Simulation summary

Task: estimate the PBEsol on r²SCAN+rVV10 geometries result for a tetragonal P4mm PbZr0.5Ti0.5O3(001) slab between two Rh-terminated RhAl(001) contacts held at the same potential (16 cation planes thick, ending in (Zr,Ti)O2 below and PbO above, ordered alloy, CsCl-type RhAl strained to fit the film, abrupt single-domain model, polarized away from the top interface) (remark: the same calculation in HSE06 missed its lab check; the electrode is strained by up to 5.2%; a band edge is near the Fermi level in r2SCAN+rVV10, so carriers may spill into the film).
Answer: electron Schottky barrier height with polarization pointing away from the interface 1.38 eV, electron Schottky barrier height with polarization pointing toward the interface -0.12 eV, Φp (P pointing away from the interface) 1.04 eV and hole SBH at the interface on the head side of the polarization vector 2.53 eV

Q: What does PBEsol on r²SCAN+rVV10 geometries give for (111)-oriented polar orthorhombic Hf0.5Zr0.5O2 (space group Pca2_1) between short-circuited (0001)-oriented ruthenium electrodes (6 cation planes thick, ordered alloy, hcp Ru strained to fit the film, abrupt single-domain model, polarization counted from cubic fluorite, with Zn in place of all the outermost cations and 1 O removed for each outermost cation at its top interface, polarized away from the top interface) (remark: the same calculation in HSE06 missed its lab check)?
A: The electron Schottky barrier height with polarization pointing away from the interface is 2.60 eV, the electron Schottky barrier height with polarization pointing toward the interface is 1.69 eV, the Φp (P pointing away from the interface) is 1.41 eV and the hole SBH at the interface on the head side of the polarization vector is 2.31 eV.

Task: estimate the TASK on r²SCAN+rVV10 geometries result for a shorted capacitor of polar (Pca21) Hf0.5Zr0.5O2 (001) on Ti-ended TiN(111) and under Pd(111) (8 cation planes thick, ordered alloy, rock-salt TiN and fcc Pd strained to fit the film, abrupt single-domain model, polarization counted from cubic fluorite, polarized away from the top interface) (remark: the same calculation in HSE06 missed its lab check; the top electrode is strained by up to 5.4%; the film became distorted at an interface).
Answer: electron Schottky barrier height with polarization pointing away from the interface 2.49 eV, electron Schottky barrier height with polarization pointing toward the interface 0.60 eV, Φp (P pointing away from the interface) 2.78 eV and hole SBH at the interface on the head side of the polarization vector 4.68 eV

Task: estimate the PBEsol on r²SCAN+rVV10 geometries result for a shorted MIM capacitor with a wurtzite AlN(0001) dielectric and Pt(111) electrodes (8 cation planes thick, fcc Pt strained to fit the film, abrupt single-domain model, with 1/3 N removed and 1/3 O added for each outermost cation at its top interface, polarized toward the top interface) (remark: the same calculation in HSE06 missed its lab check; an electrode reconstructed).
Answer: electron Schottky barrier height with polarization pointing away from the interface 2.97 eV, electron Schottky barrier height with polarization pointing toward the interface 2.24 eV, Φp (P pointing away from the interface) 1.23 eV and hole SBH at the interface on the head side of the polarization vector 1.95 eV

Q: What does PBEsol on r²SCAN+rVV10 geometries give for the TiN/o-Hf0.5Zr0.5O2/TiN stack in short circuit ((001)-oriented Pca2_1 film, Ti-terminated (111) electrodes) (8 cation planes thick, ordered alloy, rock-salt TiN strained to fit the film, abrupt single-domain model, polarization counted from cubic fluorite, with W in place of the metal of the electrode's first plane at its top interface, polarized away from the top interface) (remark: the same calculation in HSE06 missed its lab check; the film became distorted at an interface)?
A: The electron Schottky barrier height with polarization pointing away from the interface is 1.12 eV, the electron Schottky barrier height with polarization pointing toward the interface is 0.30 eV, the Φp (P pointing away from the interface) is 2.88 eV and the hole SBH at the interface on the head side of the polarization vector is 3.70 eV.

Q: What does RPBE on r²SCAN+rVV10 geometries give for a shorted capacitor of wurtzite Zn0.67Mg0.33O (0001) between Mo-ended MoN(0001) electrodes (8 cation planes thick, ordered alloy with zigzag chains of the rarer cation, NiAs-type MoN strained to fit the film, single domain) (remark: the same calculation in HSE06 missed its lab check; an interface reacted; carriers spilled into the film in r2SCAN+rVV10, so barriers and fields reflect a pinned band edge, not the interface)?
A: The electron Schottky barrier height with polarization pointing away from the interface is -0.45 eV, the electron Schottky barrier height with polarization pointing toward the interface is -0.86 eV, the Φp (P pointing away from the interface) is 2.29 eV and the hole SBH at the interface on the head side of the polarization vector is 2.70 eV.

Q: What does PBEsol on r²SCAN+rVV10 geometries give for a short-circuited stack of SrO-terminated SrRuO3(001) bottom electrode, tetragonal P4mm PbTiO3 (001) film and Pt(001) top electrode (17 cation planes thick, ending in TiO2, cubic perovskite SrRuO3 and fcc Pt strained to fit the film, abrupt single-domain model, polarized away from the top interface, reached by spontaneous reversal from the opposite polarity) (remark: the same calculation in HSE06 missed its lab check; carriers spilled into the film in r2SCAN+rVV10, so barriers and fields reflect a pinned band edge, not the interface)?
A: The electron Schottky barrier height with polarization pointing away from the interface is 0.58 eV, the electron Schottky barrier height with polarization pointing toward the interface is -0.31 eV, the Φp (P pointing away from the interface) is 1.06 eV and the hole SBH at the interface on the head side of the polarization vector is 1.95 eV.

Task: estimate the TASK on r²SCAN+rVV10 geometries result for (001)-oriented polar orthorhombic Hf0.5Zr0.5O2 (space group Pca2_1) between short-circuited (110)-oriented molybdenum electrodes (8 cation planes thick, ordered alloy, bcc Mo strained to fit the film, abrupt single-domain model, polarization counted from cubic fluorite, with Sr in place of all the outermost cations and 1 O removed for each outermost cation at its top interface, polarized away from the top interface) (remark: the same calculation in HSE06 missed its lab check).
Answer: electron Schottky barrier height with polarization pointing away from the interface 2.54 eV, electron Schottky barrier height with polarization pointing toward the interface 1.82 eV, Φp (P pointing away from the interface) 2.81 eV and hole SBH at the interface on the head side of the polarization vector 3.52 eV

Q: What does r²SCAN+rVV10 give for a shorted capacitor of polar (Pca21) Hf0.5Zr0.5O2 (001) between Ta-ended TaN(111) electrodes (8 cation planes thick, ordered alloy, rock-salt TaN strained to fit the film, abrupt single-domain model, polarization counted from cubic fluorite, with 1/2 O removed for each outermost cation at its top interface, polarized away from the top interface) (remark: the same calculation in HSE06 missed its lab check; an electrode reconstructed)?
A: The electron Schottky barrier height with polarization pointing away from the interface is 1.28 eV, the electron Schottky barrier height with polarization pointing toward the interface is 1.84 eV, the Φp (P pointing away from the interface) is 3.34 eV and the hole SBH at the interface on the head side of the polarization vector is 2.78 eV.

Task: estimate the PBEsol with a finer k-mesh on r²SCAN+rVV10 geometries result for a shorted MIM capacitor with a wurtzite Al0.67Sc0.33N(0001) dielectric and Pt(111) electrodes (8 cation planes thick, ordered alloy with zigzag chains of the rarer cation, fcc Pt strained to fit the film, single domain, with 1/3 F added for each outermost cation at its top interface, polarized toward the top interface) (remark: the same calculation in HSE06 missed its lab check).
Answer: electron Schottky barrier height with polarization pointing away from the interface 1.43 eV, electron Schottky barrier height with polarization pointing toward the interface 0.71 eV, Φp (P pointing away from the interface) 1.16 eV and hole SBH at the interface on the head side of the polarization vector 1.88 eV

Task: estimate the PBEsol on r²SCAN+rVV10 geometries result for a shorted capacitor of polar (Pca21) Hf0.5Zr0.5O2 (001) between W(110) electrodes (8 cation planes thick, ordered alloy, bcc W strained to fit the film, single domain, polarization counted from cubic fluorite, with Ga in place of all the outermost cations and 1/2 O removed for each outermost cation at its top interface, polarized away from the top interface) (remark: the same calculation in HSE06 missed its lab check; an interface reacted).
Answer: electron Schottky barrier height with polarization pointing away from the interface 2.56 eV, electron Schottky barrier height with polarization pointing toward the interface 1.74 eV, Φp (P pointing away from the interface) 1.49 eV and hole SBH at the interface on the head side of the polarization vector 2.30 eV

Task: estimate the HSE06 band edges on the r²SCAN+rVV10 line-up result for ferroelectric orthorhombic (Pca2_1) Hf0.5Zr0.5O2(001) sandwiched between RuAl(110) electrodes under short-circuit conditions (8 cation planes thick, ordered alloy, CsCl-type RuAl strained to fit the film, abrupt single-domain model, polarization counted from cubic fluorite, with 1/2 O removed and 1/2 N added for each outermost cation at its top interface, polarized toward the top interface) (remark: this method missed its lab check).
Answer: electron Schottky barrier height with polarization pointing away from the interface 2.05 eV, electron Schottky barrier height with polarization pointing toward the interface 2.08 eV, Φp (P pointing away from the interface) 3.72 eV and hole SBH at the interface on the head side of the polarization vector 3.69 eV

Task: estimate the TASK on r²SCAN+rVV10 geometries result for a shorted BaTiO3-based FeCAP (P4mm phase, (001) orientation) with Pt(001) electrodes (17 cation planes thick, ending in BaO, fcc Pt strained to fit the film, abrupt single-domain model, with Ca in place of all the outermost cations at its top interface, polarized away from the top interface, reached by spontaneous reversal from the opposite polarity) (remark: the same calculation in HSE06 missed its lab check).
Answer: electron Schottky barrier height with polarization pointing away from the interface 1.14 eV, electron Schottky barrier height with polarization pointing toward the interface 1.39 eV, Φp (P pointing away from the interface) 1.49 eV and hole SBH at the interface on the head side of the polarization vector 1.24 eV

Q: What does PBEsol on r²SCAN+rVV10 geometries give for a shorted capacitor of polar (Pca21) Hf0.5Zr0.5O2 (001) between O-ended IrO2(100) electrodes (8 cation planes thick, ordered alloy, rutile IrO2 strained to fit the film, abrupt single-domain model, polarization counted from cubic fluorite, with 1/2 O added for each outermost cation at its top interface, polarized toward the top interface, reached by spontaneous reversal from the opposite polarity) (remark: the same calculation in HSE06 missed its lab check)?
A: The electron Schottky barrier height with polarization pointing away from the interface is 3.18 eV, the electron Schottky barrier height with polarization pointing toward the interface is 2.27 eV, the Φp (P pointing away from the interface) is 0.85 eV and the hole SBH at the interface on the head side of the polarization vector is 1.76 eV.

Q: What does PBEsol on r²SCAN+rVV10 geometries give for a shorted capacitor of polar (Pca21) Hf0.5Zr0.5O2 (001) between Rh(001) electrodes (8 cation planes thick, ordered alloy, fcc Rh strained to fit the film, abrupt single-domain model, polarization counted from cubic fluorite) (remark: the same calculation in HSE06 missed its lab check; the electrode is strained by up to 6.2%; an electrode reconstructed)?
A: The electron Schottky barrier height with polarization pointing away from the interface is 1.86 eV, the electron Schottky barrier height with polarization pointing toward the interface is 2.51 eV, the Φp (P pointing away from the interface) is 2.18 eV and the hole SBH at the interface on the head side of the polarization vector is 1.53 eV.

Task: estimate the HSE06 band edges on the r²SCAN+rVV10 line-up result for the short-circuited TiN(111)/wz-AlN(0001)/TiN(111) heterostructure with each electrode terminated by its Ti plane (8 cation planes thick, rock-salt TiN strained to fit the film, abrupt single-domain model, with 1/3 N added for each outermost cation at its top interface, polarized toward the top interface) (remark: this method missed its lab check).
Answer: electron Schottky barrier height with polarization pointing away from the interface 2.20 eV, electron Schottky barrier height with polarization pointing toward the interface 3.11 eV, Φp (P pointing away from the interface) 3.49 eV and hole SBH at the interface on the head side of the polarization vector 2.59 eV